First-principles data

With RPBE//r²SCAN+rVV10, we obtain for the etch step (*Si)GeCl3 + Cl(g) → *Si• + GeCl4(g) (Cl• breaking the last Ge-Si back bond, from the Ge side; once the site has reacted with 2 Cl2; Ge in place of the reacting Si atom) on Si(100)-(2×1), with one Cl on each dimer atom (1.18 nm² cell) (remark: not checked against measurements; includes the strain of a crowded layer; without the halogen atom's spin-orbit coupling) an adsorption energy of the unreacted molecule (negative = exothermic) of -0.14 eV and a reaction energy from the separated reactants to the separated products of -5.31 eV.